Computed values

N12-SX gives Sr$_{3}$GeO$_{4}$ [#38] a volume of 16.5 Å³ per atom.